With r²SCAN+SOC, we obtain for Sb-site Te (site 1 of 7) in In2Ga5Sb7 in #8 (14.3% Te doping) a calculated gap between the highest occupied and lowest unoccupied levels of 0.000 eV.

Calculations on a neutral Pb antisite on the Cd site in K2CdPbO4 in #10 (32-atom host supercell) with HSE06 yield a calculated gap between the highest occupied and lowest unoccupied levels of 1.178 eV.